Compound; Symmetry; Method; Result
PbSiCSn; R3m; HSE06; "near-Fermi-level density of states (DOS, window half-width ≈ 0.2 eV) 0.267 states/eV per atom; mean Fermi velocity ⟨v_F⟩ 9.599 10⁵ m/s"
MgCdInBi; Pmmm; r2SCAN; "near-Fermi-level density of states (DOS, window half-width ≈ 0.2 eV) 0.361 states/eV per atom; mean Fermi velocity ⟨v_F⟩ 10.40 10⁵ m/s"
MgInP; P3m1; HSE06; near-Fermi-level density of states (DOS, window half-width ≈ 0.2 eV) 0.105 states/eV per atom
WVGe2Si2; Cm; WC; near-Fermi-level density of states (DOS, window half-width ≈ 0.2 eV) 0.350 states/eV per atom